Simulation summary

Task: estimate the DFT-HSE06 result for tetragonal Cu3Al3SiSe8 (space group P-4).
Answer: theoretical density 4.557 g/cm^3, mean nearest-neighbor separation 2.372 Å, cell parameter a 5.648 Å, c lattice constant 10.64 Å and Al-site bond length averaged over the 4 nearest neighbours 2.403 Å

Task: estimate the DFT-PBEsol result for MgAlIn2 (space group I-4m2) (+3% biaxial strain in the (001) plane).
Answer: softest optical mode frequency at q = 0 (negative if unstable) 87.80 1/cm

When Ti2InC (P63/mmc) is measured, the band gap is 0 eV (a metal, no gap).
Task: estimate the PBEsol+DMFT result for Ti2InC MAX phase.
Answer: theoretical band gap Eg 0.00 eV

Task: estimate the DFT-r2SCAN result for trigonal La3Mg2Ga (space group P-3m1).
Answer: theoretical band gap Eg 0.00 eV